{"formula": "fcc Cu symmetric tilt Σ5 (210)/[001] GB with Se solute", "case": "substitutional at the most open Cu site, one solute per 0.86 nm²", "xc": "r2SCAN", "remark": "this method missed its lab check", "energy of the segregated solute minus that of the solute on a substitutional site in bulk Cu [eV]": -0.64}